Formula & Case & Method & Remark & ⁷¹Ga quadrupolar coupling constant C_Q [MHz] & Asymmetry parameter η of the electric field gradient tensor \\
\hline
reduced-density amorphous InGaZnO$_4$ (ρ = 4.75 g cm⁻³) & Ga atom (bonded to 4 O at 1.78 to 1.91 Å), defect-free, quenched sample 7 & DFT-r2SCAN & such values missed their lab check; a learned potential made the glass; the sign means little, as η is near 1 & 20.2 & 0.99 \\